V3Ir3Pt2 intermetallic (No. 71) / r2SCAN / Pt-site Vzz -2.38 ×10²¹ V/m² / EFG asymmetry parameter η at the Pt site 0.35
TbPtSn (Pnma) / r2SCAN / Pt-site Vzz 10.1 ×10²¹ V/m² / EFG asymmetry parameter η at the Pt site 0.49